Calculated properties

thermal ALD of Ni on Ni(111) using Ni(acac)2 and Si2H6, doses: 10 Pa for 2 s then 100 Pa for 10 s, with 5 s purges, acac: acetylacetonate by a mean-field microkinetic model on RPBE//rev-vdW-DF2 (worse than guessing on published processes) (remark: this model missed its lab check; the model has no sink for the precursor's carbon, so any that stays limits growth; no growth of Ni, with solid Ni2Si favoured; that may be false, as this functional puts deposition too far uphill) => net per-cycle Ni growth at 100 °C 0.00 atoms/nm², net per-cycle Ni growth at 200 °C 0.00 atoms/nm²
thermal ALD of NiSi on Ni/Si-terminated NiSi(010) (axes b < a < c) from Ni(EtCp)2, then Si2H6, doses: 10 Pa for 2 s then 100 Pa for 10 s, with 5 s purges by a mean-field microkinetic model on optB88-vdW//rev-vdW-DF2 (worse than guessing on published processes) (remark: this model missed its lab check; growth from the precursor alone may be false; the model has no sink for the precursor's carbon, so any that stays limits growth; no growth of NiSi; that may be false, as this functional puts deposition too far uphill) => net per-cycle Ni growth at 100 °C 0.037 atoms/nm², net per-cycle Si growth at 100 °C 0.074 atoms/nm²
thermal ALD of NiSi2 on Si-terminated NiSi2(111) from Ni(EtCp)2, then SiH2Cl2, doses: 10 Pa for 2 s then 100 Pa for 10 s, with 5 s purges by a mean-field microkinetic model on rev-vdW-DF2 (worse than guessing on published processes) (remark: this model missed its lab check; growth from the precursor alone may be false; the model has no sink for the precursor's carbon, so any that stays limits growth; saturation is unsure, as dense layers rebuild the surface; unlimited, CVD-like growth from an endless supply of gas, off the film's composition, with solid C favoured) => net per-cycle Ni growth at 300 °C 68 atoms/nm², net per-cycle Si growth at 300 °C 0.29 atoms/nm²